InGa2Sn (P4/mmm, no. 123) by WC (remark: doubtful) -> Fermi velocity averaged over the Fermi surface 11.11 10⁵ m/s
Nb2CrMn (Fm-3m, no. 225) by HSEsol -> Fermi velocity averaged over the Fermi surface 4.963 10⁵ m/s
Hf2PdGa (Fm-3m, no. 225) by hybrid DFT (HSE06) (remark: doubtful) -> Fermi velocity averaged over the Fermi surface 2.836 10⁵ m/s
MgGa3 (Pm-3m, no. 221) by SCAN (remark: doubtful) -> Fermi velocity averaged over the Fermi surface 12.81 10⁵ m/s
Ir3Au (Cmmm, no. 65), keeping the Pt3Au lattice by DFT (LDA) (remark: doubtful) -> Fermi velocity averaged over the Fermi surface 3.271 10⁵ m/s
AuSn2In (P4/mmm, no. 123) by DFT (LDA) (remark: doubtful) -> Fermi velocity averaged over the Fermi surface 11.34 10⁵ m/s
CaZn2Sn (Fm-3m, no. 225) by DFT (r2SCAN) (remark: doubtful) -> Fermi velocity averaged over the Fermi surface 7.034 10⁵ m/s
Sr2CuSi (R3m, no. 160) by DFT (r2SCAN) (remark: doubtful) -> Fermi velocity averaged over the Fermi surface 3.307 10⁵ m/s
MgPt (P4/mmm, no. 123) by DFT (LDA) (remark: doubtful) -> Fermi velocity averaged over the Fermi surface 10.64 10⁵ m/s
bcc vanadium metal, uniaxial [111] strain of +1.5% by hybrid DFT (HSE06) -> Fermi velocity averaged over the Fermi surface 5.168 10⁵ m/s
NbRhAl2 (P4/mmm, no. 123) by revTPSS (remark: doubtful) -> Fermi velocity averaged over the Fermi surface 4.880 10⁵ m/s
MoNi2Al (P4/mmm, no. 123) by hybrid DFT (HSE06) (remark: doubtful) -> Fermi velocity averaged over the Fermi surface 5.108 10⁵ m/s
SrHfAu2 (P4/mmm, no. 123) by OFR2 (remark: doubtful) -> Fermi velocity averaged over the Fermi surface 4.001 10⁵ m/s
Mn2AlGe (I4mm, no. 107), uniaxial [110] strain of +1% by optPBE-vdW -> Fermi velocity averaged over the Fermi surface 1.843 10⁵ m/s, strain energy 0.905 meV/atom, uniaxial stress σ (positive in tension) 2.232 GPa
SrLaPd2 (P4/mmm, no. 123) by PBEsol+SOC (remark: doubtful) -> Fermi velocity averaged over the Fermi surface 4.773 10⁵ m/s
CrB-type strontium monosilicide (Cmcm, no. 63) by HISS (remark: doubtful) -> Fermi velocity averaged over the Fermi surface 4.231 10⁵ m/s